Q: What does DLPNO-CCSD(T)/CBS//B3LYP-D4 plus ωB97M-V/SMD solvation give for the cleavage of the Si–O bond by aqueous OH⁻ in the SiF$_{3}$-OSi(OH)$_{3}$ cluster model of SiO$_{2}$ (1 further explicit water, etchant at 1 mol/L, associative path) (remark: this method missed its lab check; with so few waters the separated reactants lie too high, so the etchant seems too reactive)?
A: The ΔG of the product complex vs. separated reactants (25 °C) is -103.5 kJ/mol.

Task: estimate the DD-PBE0 on HSE06 geometries result for a defect pair of a substitutional Al impurity at the Si site and Si on the Hf site in zircon-type hafnium silicate (charge 0, spin 1/2, about C1 symmetry, nucleus: Si with 4 O at 1.57 to 1.64 Å, 2.77 Å from the atom with the most spin) (remark: a lower, rearranged state exists).
Answer: integrated spin magnetization in the atom's Voronoi volume -0.004 electrons

Q: What does DFT-HSE06 give for As on Al's site in α-Al2O3 [R-3c] (net spin 0 μB at charge +2 and 1 μB at charge +1) (remark: one charge is never the lowest (negative U); such energies were too low in their lab check)?
A: The vertical luminescence energy for conduction-band electron capture, initial defect charge +2 is 2.00 eV, the vertical electron photoionization energy of the defect in charge state +1 is 6.04 eV, the E$_{em}$ for hole capture at q = +1 (vertical, if radiative) is 2.07 eV and the E$_{opt}$ (vertical), hole photoionization to the valence band from charge +2 is 6.11 eV.

Q: What does r²SCAN+rVV10 give for MoO$_{2}$Cl$_{2}$ adsorbed on Cl-terminated Ge(111), with one Cl on each top Ge atom (molecular adsorbate, areal density 0.80 nm⁻²) (remark: not checked against measurements)?
A: The adsorption energy (negative if bound) is -0.30 eV.

Task: estimate the r²SCAN+rVV10 result for a free-standing (001) film of 6 cation layers cut from α-PbO2-type (Pbcn) GeO2 (indexed on a 4.3 × 5.3 × 4.8 Å cell, 2×1 cell, with 2 HF taken up on each face per 46 Å² cell) (remark: not checked against measurements).
Answer: surface energy σ (mean of both faces, relative to the crystal and free HF at 0 K) 0.48 J/m², energy above the bulk rutile polymorph (P42/mnm) plus free HF at 0 K 214.8 meV per cation, E$_{rel}$ of the parent bulk (ref. bulk rutile, P42/mnm) 99.7 meV per cation and adsorption energy per HF relative to the bare film (negative if favorable) -1.777 eV

Q: What does rev-vdW-DF2 give for substitutional Sb at the Ti site 3.1 Å below the Si/Ti-terminated TiSi(210) surface (axis convention b < c < a) (remark: this method missed its lab check on pure metals)?
A: The reaction energy of Sb-for-Ti substitution by SbH$_{3}$ gas, with 3/2 H$_{2}$(g) and solid Ti as by-products is 2.64 eV and the E$_{segr}$ from a like site at 5.1 Å depth to this site (negative if exothermic) is -0.83 eV.

Q: What does DFT-HSE06 give for a substitutional N impurity at the O site in hexagonal lanthana (total magnetic moment 2 μB for q = +3 and 1 μB for q = +2) (remark: one charge is never the lowest (negative U); from an extrapolated curve; such barriers missed their lab check, and real ones can be far lower)?
A: The classical electron capture barrier at charge +3 from the configuration coordinate diagram is 1.36 eV.

Task: estimate the RPBE result for a regular Al-O bond near the interface of amorphous Al2O3 on SnO(001) (0.4 Å into the amorphous Al2O3 from interface 1, total charge 0, reaction: Al-O + HF → Al-F + H-O) (remark: one path at one site in one model; the bonds that change differ from those named; an end point may not be fully relaxed; may include a change elsewhere in the stack; more than one step, with one saddle converged; the path dips below its start; HSE06 and r2SCAN have different tops; not checked against measurements).
Answer: forward energy barrier 0.45 eV

Q: What does HSE06 on r²SCAN geometries give for an O atom (neighbours Ga at 1.87 Å (which has 4 O), Ga at 1.92 Å (4 O), In at 2.13 Å (4 O); 4.08 Å from the defect) at an O vacancy holding one H (charge 0; as H on metal; the missing O was bonded to 4 In; nearest metals In at 2.0 Å, In at 2.3 Å, In at 2.4 Å, Ga at 3.4 Å and Ga at 3.6 Å) in a-InGaO (In:Ga = 1:2) (remark: a learned potential made the glass; it may ionize in a larger cell; this form is never the stable one in HSE06)?
A: The s-orbital spin population in the atom's PAW sphere is 0.018 electrons and the p-orbital spin population in the atom's PAW sphere is 0.025 electrons.

Task: estimate the RPBE result for a defect pair of a substitutional C impurity at the S site and a W vacancy in tungstenite (tungsten disulfide) [P6$_{3}$/mmc] (2H polytype, at the measured lattice, charge -2, C1 symmetry, local vibrational mode: the highest of 4).
Answer: wave number within the harmonic approximation 761 1/cm

Task: estimate the HSE06+D3(BJ) result for an O vacancy with added F near the interface of amorphous SiO2 on monolayer MoS2 (1.8 Å into the amorphous SiO2 from interface 1) (remark: one site in one model).
Answer: net magnetic moment (spin only) in charge state 0 1 μB, nearest-neighbour distance of the F atom (F–Si), q = 0 1.578 angstrom, IAO charge on the fluorine atom (q = 0) -0.54 e and largest atomic Hirshfeld spin population, on Si, charge state 0 0.61 μB

Q: What does HSE06 on r²SCAN geometries give for an O atom (bonded to 1 In and 2 Ga at 1.92 to 2.04 Å) in a-In–Ga–Zn–O with cation ratio In:Ga:Zn = 1:4:1 (quenched sample no. 6, free of defects) (remark: such values missed their lab check; a learned potential made the glass)?
A: The C_Q (e²qQ/h) of ¹⁷O is 4.43 MHz.

Task: estimate the DD-PBE0 on HSE06 geometries result for a defect pair of a substitutional B impurity at the C site and interstitial F in 4H-silicon carbide (4H polytype, charge -1, spin 1/2, on the quasi-cubic site of C, about Cs symmetry, nucleus: Si with 3 C at 1.88 to 1.90 Å and 1 B at 1.91 Å, 1.91 Å from the atom with the most spin) (remark: this charge is never the stable one; the isotropic part lacks core polarization).
Answer: isotropic ²⁹Si hyperfine parameter A$_{iso}$ -28.1 MHz and ²⁹Si dipolar hyperfine coupling T (A∥ = a$_{iso}$ + 2T) -10.2 MHz

Q: What does rev-vdW-DF2 give for SiIN(CH3)2 adsorbed on Mo/Si-terminated tetragonal MoSi2(110) (remark: an adsorbate has partly split; some starts fell apart, so it may be short-lived)?
A: The net Bader charge of the adsorbate is -0.42 e, the ΔΦ (after minus before adsorption) at one adsorbate per 1.25 nm² is -0.07 eV and the wavenumber of the stiffest harmonic adsorbate mode is 2991 1/cm.

Task: estimate the r²SCAN on r²SCAN+rVV10 geometries result for a C atom (in C2H5; bonded to 3 H and C) of reacted GaEt3 (split into C4H10Ga (on As) and C2H5 (on Ga)) on clean GaAs(110) slab (adsorbate coverage of 0.74 per nm²) (remark: other products may be lower).
Answer: ground-state Bader charge of C 0.02 e, QTAIM charge of C in the presence of the core hole, including the hole's charge -1.11 e and Bader electrons gained by the adsorbate upon core-hole creation (overestimates the charge transfer) 0.24

Q: What does ωB97M(2) with measured sublimation enthalpies give for the reaction NiCp2(g) + 5/16 (CH3)3CNH2(g) → Ni(s) + 35/16 CpH(g) + 5/16 HCN(g) (remark: the same calculation in ωB97M-V missed its lab check)?
A: The reaction enthalpy ΔH at T = 298 K is 1.31 eV.